Within LAK on r2SCAN geometries, a Zn atom (bonded to 4 O; 2.44 Å from the defect) at interstitial H (charge +1; as a hydroxyl; nearest metals Zn at 2.4 Å, Zn at 2.6 Å, In at 2.7 Å, Ga at 3.0 Å and In at 3.0 Å) in amorphous InGaZnO4 (cooled at 270 K/ps) (remark: such values missed their lab check; a learned potential made the glass; includes a lasting rearrangement of the glass) is found to have a quadrupole coupling C_Q of ⁶⁷Zn of 19.9 MHz.
Within r²SCAN, a Zn atom (bonded to 4 O at 1.97 to 2.07 Å) in amorphous indium-zinc oxide (1:3 In:Zn) (sample 4, generated by quenching, no defect introduced) (remark: such values missed their lab check; a learned potential made the glass) is found to have a quadrupole coupling C_Q of ⁶⁷Zn of 13.1 MHz and a field-gradient asymmetry η of 0.71.
A Zn atom (bonded to 4 O at 1.92 to 2.12 Å) in amorphous In-Zn oxide (In:Zn = 1:1) (defect-free, quenched sample 2) was studied in r²SCAN (remark: such values missed their lab check; a learned potential made the glass), where its quadrupole coupling C_Q of ⁶⁷Zn equals 21.1 MHz and its field-gradient asymmetry η equals 0.66.
Within HSE06 on r2SCAN geometries, a Zn atom (bonded to 5 O at 1.95 to 2.45 Å) in a-InGaZnO (In:Ga:Zn = 4:2:3) (sample 3, generated by quenching, no defect introduced) (remark: such values missed their lab check; a learned potential made the glass) is found to have a quadrupole coupling C_Q of ⁶⁷Zn of 16.8 MHz.
A Zn atom (bonded to 4 O; 2.17 Å from the defect) at an O vacancy (charge 0; the missing O was bonded to 1 Ga and 3 Zn; nearest metals Zn at 1.5 Å, Ga at 1.6 Å, Zn at 2.2 Å, Zn at 2.6 Å and Zn at 2.8 Å) in a-InGaZnO (In:Ga:Zn = 1:1:4) was studied in r²SCAN (remark: such values missed their lab check; a learned potential made the glass; includes a lasting rearrangement of the glass), where its quadrupole coupling C_Q of ⁶⁷Zn equals -25.0 MHz and its field-gradient asymmetry η equals 0.62.
Within r²SCAN, a Zn atom (bonded to 4 O at 1.92 to 2.14 Å) in a-InGaZnO (In:Ga:Zn = 4:1:1) (sample 2, generated by quenching, no defect introduced) (remark: such values missed their lab check; a learned potential made the glass; the sign means little, as η is near 1) is found to have a quadrupole coupling C_Q of ⁶⁷Zn of 34.1 MHz and a field-gradient asymmetry η of 0.94.
A Zn atom (bonded to 4 O at 1.91 to 2.13 Å) in a-InGaZnO (In:Ga:Zn = 1:3:6) (sample 1, generated by quenching, no defect introduced) was studied in HSE06 on r2SCAN geometries (remark: such values missed their lab check; a learned potential made the glass), where its quadrupole coupling C_Q of ⁶⁷Zn equals 30.1 MHz.